{"compound": "NTe2O", "space_group": "P-1", "method": "r2SCAN+D3(BJ)", "DOS within ~0.4 eV of EF [states/eV per atom]": 0.214}
{"compound": "TaNbRh2In", "space_group": "Cmcm", "method": "optPBE-vdW", "DOS within ~0.4 eV of EF [states/eV per atom]": 0.779, "mixing energy relative to Ta2Rh2In and Nb2Rh2In in the I4/mmm structure [meV per atom]": 1.386}
{"compound": "HfZrPd3Ag", "space_group": "Imm2", "method": "rev-vdW-DF2", "DOS within ~0.4 eV of EF [states/eV per atom]": 0.433}
{"compound": "LiNi2As2", "space_group": "Fmmm", "method": "SOGGA11", "DOS within ~0.4 eV of EF [states/eV per atom]": 0.643}
{"compound": "BaSr2ZrAl2O9", "space_group": "P-3m1", "system": "+1% biaxial (0001) strain at constant perpendicular cell length", "method": "HSE12+SOC", "DOS within ~0.4 eV of EF [states/eV per atom]": 0.350, "elastic strain energy [meV per atom]": 2.780, "mean in-plane stress σ∥ (positive = tensile) [GPa]": 3.667}
{"compound": "WV4", "space_group": "P-1", "method": "DFT-HSE06", "DOS within ~0.4 eV of EF [states/eV per atom]": 0.986}
{"compound": "Mg2CuAgAl2", "space_group": "C2/m", "method": "GAM", "DOS within ~0.4 eV of EF [states/eV per atom]": 0.272, "maximum zone-centre phonon frequency ω_max of the modelled cell [cm-1]": 463.3}
{"compound": "YMnRuP2", "space_group": "I-4m2", "method": "MS0", "DOS within ~0.4 eV of EF [states/eV per atom]": 0.545}
{"compound": "Mg3Hf3NiPd5", "space_group": "Cmm2", "method": "DFT-PBEsol", "DOS within ~0.4 eV of EF [states/eV per atom]": 0.588}
{"compound": "MgAgF4", "space_group": "I4/mcm", "method": "DFT-PBEsol", "DOS within ~0.4 eV of EF [states/eV per atom]": 0.407}
{"compound": "SrAuBi", "space_group": "F-43m", "method": "DFT-PBEsol", "DOS within ~0.4 eV of EF [states/eV per atom]": 0.153}
{"compound": "Sr4P3N", "space_group": "Cm", "method": "DFT-PBEsol", "DOS within ~0.4 eV of EF [states/eV per atom]": 0.434, "maximum zone-centre phonon frequency ω_max of the modelled cell [cm-1]": 958.4}